WC gives V2MoRu (Fm-3m, #225) (using the Nb2MoRu cell parameters) (remark: doubtful) a mean carrier speed at the Fermi energy of 2.278 10⁵ m/s. r2SCAN+SOC gives PtAgCu (I4mm, #107) (remark: doubtful) a mean carrier speed at the Fermi energy of 7.304 10⁵ m/s. M06-SX gives BaCaIrGa (R3m) (remark: doubtful) a mean carrier speed at the Fermi energy of 3.912 10⁵ m/s. optB88-vdW predicts that ordered YIn0.5Ga0.5 (Amm2, #38) (remark: doubtful) has a mean carrier speed at the Fermi energy of 2.783 10⁵ m/s. r2SCAN predicts that La3Sn (Pm-3m) (remark: doubtful) has a mean carrier speed at the Fermi energy of 3.411 10⁵ m/s. LDA predicts that CuGaSe2 (P3m1) (on the lattice of CuInSe2) (remark: doubtful) has a mean carrier speed at the Fermi energy of 2.501 10⁵ m/s. revTPSS predicts that V2MoFe (Fm-3m, #225) (remark: doubtful) has a mean carrier speed at the Fermi energy of 2.404 10⁵ m/s. PBEsol gives Zr3In (Pmmm, #47) (remark: doubtful) a mean carrier speed at the Fermi energy of 2.687 10⁵ m/s. LDA predicts that NbRuNiCu (Pmmm, #47) has a mean carrier speed at the Fermi energy of 3.826 10⁵ m/s. HSE06 predicts that Pd2AgSn (P4/mmm) (remark: doubtful) has a mean carrier speed at the Fermi energy of 9.311 10⁵ m/s. HSE06 predicts that YAl2 (P6/mmm) has a mean carrier speed at the Fermi energy of 6.074 10⁵ m/s. r2SCAN gives RuIrGa2 (P4/mmm, #123) (remark: doubtful) a mean carrier speed at the Fermi energy of 7.018 10⁵ m/s.